r²SCAN+rVV10 run on free-standing (100) film of 5 cation layers cut from body-centred tetragonal (P42/mnm) AlN, indices in the a, b, c = 5.3, 5.3, 3.1 Å setting, adsorbate-free (remark: not checked against measurements) finished: average metal–nitrogen bond distance for surface N bonded to 3 cations = 1.79 Å, average Bader charge of surface N_3c = -2.35 e, average metal–nitrogen bond distance for surface N bonded to 4 cations = 1.88 Å, average Bader charge of surface N_4c = -2.42 e